Computed values

According to HSE, Bi3GaO6 (P21/c) has a calculated bandgap of 3.09 eV. At the GGA-PBEsol level, substitutional In on the Mo site (In_Mo) in trigonal W2MoAl3N6 (P3m1, trigonal) (1 out of 4) (remark: doubtful: the cells may differ in a second way, such as a distortion that only some of them made, so their differences needn't come from the stated change) shows an average DOS within approximately ±0.4 eV of the Fermi level of 0.397 states/eV per atom, a spin polarisation in the vicinity of the Fermi level of -2.03 %, a total spin magnetic moment of the cell of 1.423 μB and a highest spin magnetic moment among all atomic sites of 0.191 μB. According to mBEEF, Sc4RhPd3 (P4/mmm) has a calculated bandgap of 0.00 eV. At the rev-vdW-DF2 level, a (100) film of PtZn3 (about 8 Å thick) (remark: doubtful) shows a work function φ of 4.77 eV. At the optB86b-vdW level, orthorhombic MoPd5CuAg (Fmm2, orthorhombic) shows a calculated bandgap of 0.00 eV. According to GGA-PBEsol, orthorhombic NbPtAu (Cmcm, orthorhombic) has a lowest zone-centre optic mode frequency (negative when imaginary) of 59.06 cm⁻¹. At the GGA-PBEsol level, hexagonal BaTiO3 (P63/mmc) shows an enthalpy of formation of -3.21 eV per atom. Measurements on BaTiO3 (P4mm) find a formation enthalpy of -1659.8 kJ/mol (298 K). At the HSE level, a neutral Sn-on-Ge antisite defect (Sn_Ge) (site 5 of 5) in orthorhombic SnGe11 (C222, orthorhombic) (24-atom host supercell, Sn-rich regime) (remark: doubtful: it includes the strain energy of another functional's geometry) shows an E_f of 0.32 eV.